Calculations on the (11-20) surface of NaIBr2 (space group P63/mmc) (9.2 Å film) with DFT (PBEsol) yield a calculated bandgap energy of 1.41 eV.
With HISS, we obtain for a (010) film of MgCd4Se5 (about 9 Å thick ({110} on the underlying cubic axes), with Te for the outermost Se) a calculated bandgap energy of 2.53 eV.
Calculations on ScFeIrRh(110) surface (space group F-43m) (6.5 Å film) with r2SCAN meta-GGA yield a calculated bandgap energy of 0.00 eV.
With HSE06 hybrid DFT, we obtain for LiNbFeSn (space group F-43m) a calculated bandgap energy of 1.17 eV.